Calculated properties

Crystal; System; Method; Remark; Log10 of the net rate per site in s⁻¹, ignoring competing reactions (250 °C); Log10 of the net rate per site in s⁻¹, ignoring competing reactions (400 °C); Log10 of the net rate per site in s⁻¹, ignoring competing reactions (550 °C)
a-SiO2 (4.1 OH/nm²); "reaction [C2H3O2]* + MoO2Cl2 → Cl* + [C2H3O2]MoO2Cl at a full inhibitor layer of acetic acid (bound by AcOH + OH* → C2H3O2* + H2O; 3.4 per nm²), 1.45 nm² periodic slab, gas held at 10 Pa"; transition-state theory on optB88-vdW//r²SCAN+rVV10; "not checked against measurements; a higher saddle may lie on the way; an unconfirmed saddle; one patch of a glass that a learned potential made; the by-product is still bonded; the slab has a lower form; with estimated vibrations"; -8.1; -6.5; -5.4